Simulation summary

Mo4Mn5CrFe2 (C2/m) by r2SCAN meta-GGA -> mean Cr–neighbor distance (6 nearest neighbors) 2.333 Å, mean Mn–neighbor distance (6 nearest neighbors) 2.336 Å
kyanite (Al2SiO5), Al-site W (WAl) (site 1 of 4), 1-in-8 replacement by vdW-DF2 (remark: doubtful: it includes the strain energy of another functional's geometry) -> energy of substitution 6.90 eV
4Hc-TaSe2, Ta-site Sc (ScTa) (site 1 of 2), 1-in-12 replacement by r2SCAN+rVV10 -> N(E) within ~0.4 eV of EF 0.614 states/eV per atom
SnSrO3 (Imma), O-site S (SO) (3-fold site), 4.17% S doping by MGGAC -> theoretical maximum gap around the Fermi energy 2.753 eV, theoretical HOMO-LUMO gap 2.753 eV [experiment: undoped SnSrO3 (orthorhombic perovskite, Pnma): band gap = 4.27 eV (indirect)]
BiAgBa (P4/nmm), Ag-site Mg (MgAg), 1-in-8 replacement by HSE06 hybrid DFT -> theoretical HOMO-LUMO gap 0.000 eV
Ag2BaSiSTe3 (P1), neutral S antisite on the Te site (STe) (site 2 of 3), 32-atom supercell, elemental reference states by DFT (PBEsol) -> ΔEf -0.61 eV
TiS5 (Cmcm) by r2SCAN meta-GGA -> theoretical band-gap energy 0.00 eV
Ga2Ag2Ca (P4/nmm), (100)-oriented surface, thickness t = 4.3 Å by DFT (PBEsol) -> surface formation energy 0.95 J/m^2